Calculated properties

ZrMoN [P4/nmm] by r2SCAN => bulk modulus K 257 GPa
HfZrNiP [P2_1/m] by r2SCAN => bulk modulus K 169 GPa
LiCa2Cu2 [Cmmm] by PBEsol => bulk modulus K 30 GPa
La12HfNi23Rh36 [P-6m2] by r2SCAN => bulk modulus K 173 GPa
Gd2W4O15 [P2_1/c] by r2SCAN => bulk modulus K 48 GPa
RbLiCeO3 [Cmcm] by r2SCAN => bulk modulus K 59 GPa
Bi3FeNb12O36 [P1] by r2SCAN => bulk modulus K 80 GPa
SmCrO3 [Pnma] by r2SCAN => bulk modulus K 202 GPa
Ag24InSn7 [Imm2] by r2SCAN => bulk modulus K 90 GPa
Sr2PdGa3 [P-6m2] by r2SCAN => bulk modulus K 51 GPa
MgCd4Te5 [I-4] by r²SCAN+rVV10 => bulk modulus K 42 GPa
TiGe2 [Cmcm] by r2SCAN => bulk modulus K 116 GPa